Calculated properties

Within DFT-PBEsol, the (010) face of monoclinic Tl$_3$SeF in P2$_1$/m, monoclinic (thickness t = 6.3 Å) is found to have a valence band maximum below the vacuum level of 4.45 eV.